DFT results

| formula | case | method | remark | ΔG‡ of TS4 measured from the separated reactants at 25 °C (Si–O scission and H transfer) [kJ/mol] | Gibbs free energy of the product complex relative to the separated reactants at 25 °C [kJ/mol] |
|---|---|---|---|---|---|
| aqueous HF + H₃PO₄ etch step that breaks the Si-O bond of the SiO₂ model cluster SiF₃-OSiH₃ | 3 additional explicit water molecules, 1 M preassociated etchant, associative pathway | r²SCAN-D4/SMD//B3LYP-D4 | this method missed its lab check | 22.7 | 10.5 |